At the LAK on r2SCAN geometries level, an In atom (bonded to 6 O at 2.04 to 2.40 Å) in a-In–Ga–Zn–O with cation ratio In:Ga:Zn = 10:1:1 (pristine structure from quench run 4) (remark: such values missed their lab check, which had only other elements; a learned potential made the glass; the sign means little, as η is near 1) shows a ¹¹⁵In quadrupolar coupling constant C_Q of -168 MHz.
According to r2SCAN with semicore states, an In atom (bonded to 6 O at 2.02 to 2.36 Å) in amorphous In-Ga oxide (In:Ga = 1:2) (defect-free, quenched sample 1) (remark: such values missed their lab check, which had only other elements; a learned potential made the glass) has a ¹¹⁵In quadrupolar coupling constant C_Q of -337 MHz.
At the r2SCAN with semicore states level, an In atom (bonded to 5 O at 2.07 to 2.21 Å) in a-InGaZnO4 (cooling rate 270 K/ps) (pristine structure from quench run 7) (remark: such values missed their lab check, which had only other elements; a learned potential made the glass) shows a ¹¹⁵In quadrupolar coupling constant C_Q of 140 MHz.
According to r2SCAN meta-GGA, an In atom (with a share of the trapped electrons; neighbours O at 2.12, 2.16, 2.21 and 2.24 Å; nearest metal Ga at 2.77 Å; 2.04 Å from the defect) at an O vacancy (charge 0; the missing O was bonded to 2 In, 1 Ga and 1 Zn; nearest metals Ga at 1.3 Å, In at 2.0 Å, In at 2.4 Å, Zn at 2.5 Å and In at 3.5 Å) in a-In–Ga–Zn–O with cation ratio In:Ga:Zn = 4:1:1 (remark: such values missed their lab check, which had only other elements; a learned potential made the glass) has a ¹¹⁵In quadrupolar coupling constant C_Q of 327 MHz and an asymmetry parameter of the nuclear quadrupole interaction of 0.52.
At the LAK on r2SCAN geometries level, an In atom (bonded to 6 O; 3.49 Å from the defect) at interstitial H (charge +1; as a hydroxyl; nearest metals Zn at 2.4 Å, In at 2.6 Å, In at 2.7 Å, Zn at 2.8 Å and Ga at 2.9 Å) in a-In–Ga–Zn–O with cation ratio In:Ga:Zn = 2:2:1 (remark: such values missed their lab check, which had only other elements; a learned potential made the glass) shows a ¹¹⁵In quadrupolar coupling constant C_Q of -164 MHz.
At the r2SCAN meta-GGA level, an In atom (bonded to 6 O; 3.67 Å from the defect) at interstitial H (charge -1; as H on metal; nearest metals In at 1.8 Å, Ga at 1.8 Å, In at 3.1 Å, Ga at 3.1 Å and In at 3.4 Å) in amorphous In-Ga-Zn oxide (In:Ga:Zn = 3:1:1) (remark: such values missed their lab check, which had only other elements; a learned potential made the glass; usually not the lowest form at this charge; the sign means little, as η is near 1) shows a ¹¹⁵In quadrupolar coupling constant C_Q of 171 MHz and an asymmetry parameter of the nuclear quadrupole interaction of 0.96.
According to r2SCAN meta-GGA, an In atom (bonded to 5 O and 1 H; to 6 O without the defect; 2.31 Å from the defect) at an O vacancy holding one H (charge -1; as H on metal; the missing O was bonded to 2 In, 1 Ga and 1 Zn; nearest metals Zn at 1.9 Å, In at 2.0 Å, In at 2.5 Å, Ga at 2.6 Å and Zn at 3.2 Å) in amorphous In-Ga-Zn oxide (In:Ga:Zn = 2:1:2) (remark: such values missed their lab check, which had only other elements; a learned potential made the glass; metals trap two of the electrons, and in HSE06 such forms are almost never as stable as charge +1) has a ¹¹⁵In quadrupolar coupling constant C_Q of 200 MHz and an asymmetry parameter of the nuclear quadrupole interaction of 0.47.
According to LAK on r2SCAN geometries, an In atom (neighbours O at 2.11, 2.21, 2.22, 2.23, 2.45 and 2.51 Å; H at 1.92 Å; nearest metal In at 3.33 Å; 1.92 Å from the defect) at an O vacancy holding one H (charge -1; as H on metal; the missing O was bonded to 3 In; nearest metals In at 1.8 Å, In at 1.9 Å, In at 2.2 Å, In at 3.5 Å and In at 3.5 Å) in amorphous In2O3 (remark: such values missed their lab check, which had only other elements; a learned potential made the glass; it may ionize in a larger cell; metals trap two of the electrons, and in HSE06 such forms are almost never as stable as charge +1) has a ¹¹⁵In quadrupolar coupling constant C_Q of 211 MHz and an asymmetry parameter of the nuclear quadrupole interaction of 0.47.
According to r2SCAN meta-GGA, an In atom (neighbours O at 2.09, 2.10, 2.11, 2.28 and 2.36 Å; nearest metal Ga at 2.81 Å; 2.66 Å from the defect) at interstitial H (charge +1; as a hydroxyl; nearest metals In at 2.7 Å, In at 2.7 Å, Ga at 2.8 Å, In at 2.8 Å and In at 2.9 Å) in amorphous In-Ga oxide (In:Ga = 1:1) (remark: such values missed their lab check, which had only other elements; a learned potential made the glass; includes a lasting rearrangement of the glass) has a ¹¹⁵In quadrupolar coupling constant C_Q of 289 MHz and an asymmetry parameter of the nuclear quadrupole interaction of 0.80.
According to LAK on r2SCAN geometries, an In atom (bonded to 5 O; to 6 O without the defect; 2.58 Å from the defect) at interstitial H (charge -1; as a hydroxyl; nearest metals In at 2.6 Å, Zn at 2.6 Å, In at 2.6 Å, Zn at 2.7 Å and In at 2.9 Å) in non-crystalline In-Zn oxide of metal composition In:Zn = 1:1 (remark: such values missed their lab check, which had only other elements; a learned potential made the glass; it may ionize in a larger cell; metals trap two of the electrons, and in HSE06 such forms are almost never as stable as charge +1) has a ¹¹⁵In quadrupolar coupling constant C_Q of -155 MHz.
According to HSE06 on r2SCAN geometries, an In atom (bonded to 5 O; to 6 O without the defect; 2.31 Å from the defect) at an O vacancy (charge +2; the missing O was bonded to 3 In and 1 Ga; nearest metals In at 2.3 Å, In at 2.3 Å, Ga at 2.5 Å, In at 2.6 Å and In at 3.4 Å) in amorphous In-Ga-Zn oxide (In:Ga:Zn = 5:1:3) (remark: such values missed their lab check, which had only other elements; a learned potential made the glass) has a ¹¹⁵In quadrupolar coupling constant C_Q of 121 MHz.
At the LAK on r2SCAN geometries level, an In atom (bonded to 6 O at 2.13 to 2.36 Å) in a-In–Ga–Zn–O with cation ratio In:Ga:Zn = 5:1:6 (pristine structure from quench run 4) (remark: such values missed their lab check, which had only other elements; a learned potential made the glass) shows a ¹¹⁵In quadrupolar coupling constant C_Q of 214 MHz.
At the LAK on r2SCAN geometries level, an In atom (bonded to 6 O; 2.74 Å from the defect) at an O vacancy holding two H (charge +2; as one H on metal and a hydroxyl; the missing O was bonded to 2 In, 1 Ga and 1 Zn; nearest metals In at 2.0 Å, In at 2.2 Å, Ga at 2.2 Å, Zn at 2.9 Å and Ga at 3.4 Å) in amorphous In-Ga-Zn oxide (In:Ga:Zn = 3:1:2) (remark: such values missed their lab check, which had only other elements; a learned potential made the glass) shows a ¹¹⁵In quadrupolar coupling constant C_Q of 225 MHz.
According to LAK on r2SCAN geometries, an In atom (bonded to 5 O at 2.05 to 2.15 Å) in amorphous In-Ga-Zn oxide (In:Ga:Zn = 1:2:1) (defect-free, quenched sample 1) (remark: such values missed their lab check, which had only other elements; a learned potential made the glass) has a ¹¹⁵In quadrupolar coupling constant C_Q of 74 MHz.
At the HSE06 on r2SCAN geometries level, an In atom (bonded to 5 O; 3.79 Å from the defect) at an O vacancy holding one H (charge +1; as H on metal; the missing O was bonded to 2 In and 2 Ga; nearest metals Ga at 1.8 Å, Ga at 2.1 Å, In at 2.5 Å, In at 2.5 Å and Zn at 3.2 Å) in a-In–Ga–Zn–O with cation ratio In:Ga:Zn = 4:2:3 (remark: such values missed their lab check, which had only other elements; a learned potential made the glass) shows a ¹¹⁵In quadrupolar coupling constant C_Q of -161 MHz.
At the r2SCAN meta-GGA level, an In atom (bonded to 5 O; 2.90 Å from the defect) at interstitial H (charge -1; as a hydroxyl; nearest metals Ga at 2.4 Å, In at 2.7 Å, In at 2.9 Å, Zn at 2.9 Å and In at 3.1 Å) in a-In–Ga–Zn–O with cation ratio In:Ga:Zn = 2:1:1 (remark: such values missed their lab check, which had only other elements; a learned potential made the glass; the structure isn't a minimum in HSE06; it may ionize in a larger cell; metals trap two of the electrons, and in HSE06 such forms are almost never as stable as charge +1; includes a lasting rearrangement of the glass; the sign means little, as η is near 1) shows a ¹¹⁵In quadrupolar coupling constant C_Q of -121 MHz and an asymmetry parameter of the nuclear quadrupole interaction of 0.91.
According to HSE06 on r2SCAN geometries, an In atom (bonded to 6 O at 2.11 to 2.34 Å) in a-In–Ga–Zn–O with cation ratio In:Ga:Zn = 3:2:1 (pristine structure from quench run 1) (remark: such values missed their lab check, which had only other elements; a learned potential made the glass) has a ¹¹⁵In quadrupolar coupling constant C_Q of -77 MHz.
According to HSE06 on r2SCAN geometries, an In atom (bonded to 5 O; 3.90 Å from the defect) at interstitial H (charge -1; as H on metal; nearest metals In at 1.7 Å, Zn at 1.9 Å, Ga at 2.3 Å, Ga at 2.9 Å and In at 3.3 Å) in a-In–Ga–Zn–O with cation ratio In:Ga:Zn = 1:3:2 (remark: such values missed their lab check, which had only other elements; a learned potential made the glass; usually not the lowest form at this charge; the sign means little, as η is near 1) has a ¹¹⁵In quadrupolar coupling constant C_Q of -210 MHz.
According to r2SCAN with semicore states, an In atom (bonded to 6 O at 2.11 to 2.37 Å) in a-In–Ga–Zn–O with cation ratio In:Ga:Zn = 1:1:2 (pristine structure from quench run 4) (remark: such values missed their lab check, which had only other elements; a learned potential made the glass; the sign means little, as η is near 1) has a ¹¹⁵In quadrupolar coupling constant C_Q of 161 MHz.
According to r2SCAN meta-GGA, an In atom (bonded to 5 O at 2.08 to 2.21 Å) in non-crystalline In-Zn oxide of metal composition In:Zn = 2:1 (pristine structure from quench run 2) (remark: such values missed their lab check, which had only other elements; a learned potential made the glass) has a ¹¹⁵In quadrupolar coupling constant C_Q of 213 MHz and an asymmetry parameter of the nuclear quadrupole interaction of 0.83.
According to LAK on r2SCAN geometries, an In atom (bonded to 7 O at 2.11 to 2.60 Å) in non-crystalline In-Ga oxide of metal composition In:Ga = 3:1 (pristine structure from quench run 1) (remark: such values missed their lab check, which had only other elements; a learned potential made the glass) has a ¹¹⁵In quadrupolar coupling constant C_Q of -159 MHz.
At the HSE06 on r2SCAN geometries level, an In atom (bonded to 6 O; 3.69 Å from the defect) at an O vacancy holding two H (charge +2; as one H on metal and a hydroxyl; the missing O was bonded to 2 In and 2 Zn; nearest metals Zn at 1.9 Å, In at 2.0 Å, In at 2.3 Å, Zn at 3.0 Å and Zn at 3.5 Å) in non-crystalline In-Zn oxide of metal composition In:Zn = 1:2 (remark: such values missed their lab check, which had only other elements; a learned potential made the glass) shows a ¹¹⁵In quadrupolar coupling constant C_Q of 282 MHz.